With HSE06@PBE, we obtain for a layered hexagonal aluminum nitride(10-10) slab (11.5 Å film) an E_vac − E_VBM of 5.45 eV. In experiments on AlN (P63mc), the ionisation energy is 9.5 eV (air-exposed epitaxial film, unchanged after sputter and anneal, synchrotron ARUPS).
Calculations on a Si2GeSn(11-20) slab (#160) (6.2 Å film, hydrogen-capped) with LDA yield an E_vac − E_VBM of 4.83 eV.
With revTPSS, we obtain for a sheet of Ga2SeS an E_vac − E_VBM of 6.08 eV.
With PBE0@PBE, we obtain for a sheet of Pb3SnO4 (Pm) (2 layers) (remark: doubtful) an E_vac − E_VBM of 6.03 eV.
With PBEsol, we obtain for the (100) surface of InGa2P3 (I-4m2) (3.9 Å film) an E_vac − E_VBM of 5.30 eV.
Calculations on a CuPt-ordered Ga2PAs(11-20) slab (7.8 Å film) with r2SCAN yield an E_vac − E_VBM of 5.39 eV.
Calculations on a rock-salt lead selenide(001) slab (#225) (9.3 Å film) with PBE yield an E_vac − E_VBM of 4.53 eV.
With LDA, we obtain for the (11-20) surface of Al2PSb (R3m) (8.3 Å film) an E_vac − E_VBM of 5.28 eV.
With revPBE, we obtain for the (100) surface of PNbS4 (I-4) (11.3 Å film) (remark: doubtful: the cells may differ in a second way, such as a distortion that only some of them made, so their differences needn't come from the stated change) an E_vac − E_VBM of 6.25 eV.
Calculations on the (0001) surface of beta-Si3N4 (P63/m) (4.4 Å film) with PBEsol+D3(BJ) yield an E_vac − E_VBM of 5.82 eV.
With r2SCAN, we obtain for the (010) surface of BaSrZn2O2S2 (Amm2) (3.9 Å film) an E_vac − E_VBM of 5.20 eV.
Calculations on a Mg3SSeTe(11-20) slab (#156) (4.3 Å film) with PBE yield an E_vac − E_VBM of 6.14 eV.
With HSE06, we obtain for the (010) surface plane of indium(I) bromide (InBr) (#63) (12.1 Å film) an E_vac − E_VBM of 4.44 eV.
Calculations on a sheet of Sn4PbGe3Se8 with LDA (remark: doubtful) yield an E_vac − E_VBM of 4.44 eV.
Calculations on an Al2AsSb(11-20) slab (#160) (10.5 Å film) with HSE06 yield an E_vac − E_VBM of 5.40 eV.
Calculations on a sheet of In2ICl with rSCAN yield an E_vac − E_VBM of 5.07 eV.
Calculations on a sheet of CdPb2Br6 with WC yield an E_vac − E_VBM of 6.88 eV.
With PBEsol, we obtain for a sheet of BiSbSeTe2 (remark: doubtful) an E_vac − E_VBM of 5.54 eV.
Calculations on a (10-11) film of CaZn2Sb2 (about 14 Å thick, with Sn for the outermost Zn) with HSE06 yield an E_vac − E_VBM of 3.98 eV.
With revPBE, we obtain for a substitutional Zr impurity at the Hf site (next to 5 S and 1 Se) in a sheet of Hf3S4Se2 (1 in 9) an E_vac − E_VBM of 5.75 eV.
Calculations on a CdZnSe2(010) slab (#26) (21.6 Å film) with PBEsol yield an E_vac − E_VBM of 5.58 eV.
With HSE03, we obtain for a sheet of BiSb7Te12 (R3m) (2 layers) an E_vac − E_VBM of 4.76 eV.
Calculations on a (110) film of magnesium oxide (MgO) (about 7 Å thick) with LDA yield an E_vac − E_VBM of 4.63 eV.
With PBEsol, we obtain for a (110) film of zirconium silicate (ZrSiO4) (about 9 Å thick, with S for the outermost O) an E_vac − E_VBM of 6.47 eV.